DFT results

Compound & Space group & System & Functional & Remark & Result \\
\hline
orthorhombic InAgS2 & Pmn2_1 & - & r2SCAN & - & density of states within about 0.2 eV of the Fermi level 0.039 states/eV per atom \\
L12 Ir3Ta & Pm-3m & point defect Pd_{Ir}, 1 in 24 & r2SCAN & - & density of states within about 0.4 eV of the Fermi level 0.348 states/eV per atom \\
rhombohedral Al2In2BAs5 & R3m & - & MACE-MPA-0 (machine-learned potential) & - & elastic constant C44 20.61 GPa; Poisson's ratio (Hill average) 0.333; Vickers hardness (empirical estimate) 3.686 GPa; longitudinal speed of sound in a polycrystal 4.588 km/s; transverse speed of sound in a polycrystal 2.296 km/s; elastic Debye temperature 265.9 K \\
rhombohedral HgCaO2 & R-3m & (11-20) surface plane, 3.6 Å film & HSE06 & - & mean distance to the nearest neighbour 2.005 Å; distance between the film's outermost nuclei 2.015 Å; shortest distance between two atoms 1.942 Å \\
orthorhombic BiIn2LiSeS & Imm2 & - & r2SCAN & - & bulk modulus 35 GPa \\
cubic InPtZr6 & Pm-3 & point defect Vac_{In}[0], 32-atom cell & HSE06 & - & density of states within about 0.4 eV of the Fermi level 0.791 states/eV per atom \\
tetragonal Al2Co4NbTi & P-4m2 & point defect Ta_{Nb}, 1 in 4 & r²SCAN+rVV10 & - & density of states within about 0.4 eV of the Fermi level 0.755 states/eV per atom \\
rhombohedral Al4NiPtRu2 & R-3m & (11-20) surface plane, 8.4 Å film & r2SCAN & - & work function 4.94 eV \\
hexagonal Al3IrNb2 & P6_3/mmc & - & PBEsol+DMFT & - & largest lasting moment of a d shell in the paramagnet 0.077 μB; largest instantaneous moment of a d shell 1.746 μB; mass enhancement of the quasiparticles 1.078 \\
Ti2GaSi3 & Amm2 & - & PET-OMAD-S (machine-learned potential) & - & volume 14.3 Å³ per atom \\
Ni2AuCu & P4mm & - & PBEsol & - & density of states within about 0.2 eV of the Fermi level 1.169 states/eV per atom; mean Fermi velocity 2.136 10⁵ m/s; spin polarisation near the Fermi level -60.85 %; shear modulus (Hill average) 53.78 GPa; Young's modulus (Hill average) 147.5 GPa; elastic constant C11 272.3 GPa \\
trigonal Cu5Ni & P-3m1 & (11-20) surface plane, 7.5 Å film & PBEsol & - & work function 4.54 eV \\
SrPtZn & P4/nmm & - & PET-MAD-S 1.6 (machine-learned potential) & without LO-TO splitting & highest zone-center phonon frequency 174 cm⁻¹ \\
orthorhombic Ag5SrSe4 & Immm & - & r2SCAN & - & density of states within about 0.4 eV of the Fermi level 0.393 states/eV per atom \\
orthorhombic Mo3WS6Se2 & Imm2 & point defect Vac_{Se}[0], 24-atom cell, from the pure elements & r²SCAN+rVV10 & doubtful: it includes the strain energy of another functional's geometry & formation energy 3.02 eV \\
orthorhombic Ni12Co5Fe & Cmmm & - & PET-OMat-S (machine-learned potential) & - & lowest optical phonon at the zone centre (negative if imaginary) 113.8 cm⁻¹ \\